Calculated properties

LAK on r2SCAN geometries gives an O atom (bonded to 2 Ga at 1.76 to 1.77 Å) in amorphous In-Ga oxide (In:Ga = 1:2) (defect-free, quenched sample 7) (remark: such values missed their lab check; a learned potential made the glass) an electric quadrupole coupling constant C_Q of the O-17 nucleus of -6.40 MHz.